{"compound": "Ti2Mo2Rh", "space_group": "I4/mmm", "method": "r²SCAN", "density of states within about 0.2 eV of the Fermi level [states/eV per atom]": 0.402}
{"compound": "Mg2AuAg", "space_group": "Fm-3m", "method": "PBEsol", "density of states within about 0.2 eV of the Fermi level [states/eV per atom]": 0.269, "mean Fermi velocity [10⁵ m/s]": 12.78}
{"compound": "AgZnGa", "space_group": "P3m1", "system": "(11-20) surface, 5.8 Å film", "method": "LDA", "remark": "doubtful", "density of states within about 0.2 eV of the Fermi level [states/eV per atom]": 0.348}
{"compound": "(10-11) Co6Ti7 surface", "space_group": "R-3m", "system": "8.3 Å thick", "method": "vdW-DF-C09", "density of states within about 0.2 eV of the Fermi level [states/eV per atom]": 1.385}
{"compound": "NbRh2Al3", "space_group": "P4/mmm", "system": "(110) surface, 6.2 Å film", "method": "r²SCAN", "density of states within about 0.2 eV of the Fermi level [states/eV per atom]": 0.666}
{"compound": "Co3Cu3Ta2", "space_group": "Cm", "method": "PBEsol", "density of states within about 0.2 eV of the Fermi level [states/eV per atom]": 0.483, "shear modulus (Hill average) [GPa]": 89.07, "Young's modulus (Hill average) [GPa]": 236.5, "Poisson's ratio (Hill average)": 0.328, "longitudinal speed of sound in a polycrystal [km/s]": 5.295, "transverse speed of sound in a polycrystal [km/s]": 2.680}
{"compound": "Ti2MoAu", "space_group": "P4/mmm", "system": "(110) surface, 6.8 Å film", "method": "HSEsol", "density of states within about 0.2 eV of the Fermi level [states/eV per atom]": 0.513}
{"compound": "(10-10) CuIn6Sb2 surface", "space_group": "P-62m", "system": "6.8 Å thick", "method": "r²SCAN", "density of states within about 0.2 eV of the Fermi level [states/eV per atom]": 0.383}
{"compound": "(100) Hf2NNiZn surface", "space_group": "P4/nmm", "system": "13.6 Å thick", "method": "r2SCAN+rVV10", "density of states within about 0.2 eV of the Fermi level [states/eV per atom]": 0.427}
{"compound": "manganese aluminum (MnAl)", "system": "(100)-oriented film, ≈8-Å-thick layer, indices in the ordered crystal's lattice basis", "method": "r²SCAN", "density of states within about 0.2 eV of the Fermi level [states/eV per atom]": 0.543, "spin polarisation near the Fermi level [%]": -28.16, "largest spin moment on one atom [μB]": 3.580}
{"compound": "Al2BaPdPt", "space_group": "Cmme", "method": "r²SCAN", "density of states within about 0.2 eV of the Fermi level [states/eV per atom]": 0.597}
{"compound": "Ni3Pd", "space_group": "R-3m", "method": "PBEsol", "density of states within about 0.2 eV of the Fermi level [states/eV per atom]": 1.620, "mean Fermi velocity [10⁵ m/s]": 2.543, "spin polarisation near the Fermi level [%]": -76.09, "shear modulus (Hill average) [GPa]": 93.22, "Young's modulus (Hill average) [GPa]": 244.7, "elastic constant C11 [GPa]": 364.2}
{"compound": "(100) CaPt2ScTi surface", "space_group": "I-4m2", "system": "8.7 Å thick", "method": "r2SCAN+SOC", "density of states within about 0.2 eV of the Fermi level [states/eV per atom]": 1.041}
{"compound": "(10-10) AlCoTi surface", "space_group": "P63/mmc", "system": "3.6 Å thick", "method": "r²SCAN", "density of states within about 0.2 eV of the Fermi level [states/eV per atom]": 1.025}
{"compound": "Au5Cu", "space_group": "P4/mmm", "method": "HISS", "density of states within about 0.2 eV of the Fermi level [states/eV per atom]": 0.241}
{"compound": "Au3Ba4", "system": "(10-11)-oriented film, ca. 9 Å thick, outermost barium exchanged for strontium", "method": "HSE06", "density of states within about 0.2 eV of the Fermi level [states/eV per atom]": 0.829}
{"compound": "(001) AgAl surface", "space_group": "Fd-3m", "system": "6.0 Å thick", "method": "PBEsol", "remark": "doubtful", "density of states within about 0.2 eV of the Fermi level [states/eV per atom]": 0.343}
{"compound": "Lu2BiO2", "system": "(101) film, about 7 Å thick (on the ordered crystal's own axes), with Sc for the outermost Lu", "method": "PBEsol", "density of states within about 0.2 eV of the Fermi level [states/eV per atom]": 0.222}
{"compound": "(111) fluorite-type AuGa2 surface", "system": "3.5 Å thick", "method": "PBEsol", "density of states within about 0.2 eV of the Fermi level [states/eV per atom]": 0.376}
{"compound": "MnIrCoAl", "space_group": "F-43m", "method": "MGGAC", "density of states within about 0.2 eV of the Fermi level [states/eV per atom]": 0.485, "mean Fermi velocity [10⁵ m/s]": 2.256, "spin polarisation near the Fermi level [%]": 40.08, "largest spin moment on one atom [μB]": 3.315}
{"compound": "(001) GeTiZr surface", "space_group": "I4/mmm", "system": "14.8 Å thick", "method": "PBEsol", "density of states within about 0.2 eV of the Fermi level [states/eV per atom]": 1.114}
{"compound": "NSc2", "space_group": "I41/amd", "method": "r²SCAN", "density of states within about 0.2 eV of the Fermi level [states/eV per atom]": 0.936}
{"compound": "TiPd4", "space_group": "I4/m", "system": "(001) surface, 5.8 Å film", "method": "mBEEF", "density of states within about 0.2 eV of the Fermi level [states/eV per atom]": 0.605}
{"compound": "chromium aluminium carbide (Cr2AlC)", "space_group": "R-3m", "method": "HSE06", "density of states within about 0.2 eV of the Fermi level [states/eV per atom]": 0.435, "spin polarisation near the Fermi level [%]": 38.13, "largest spin moment on one atom [μB]": 2.154}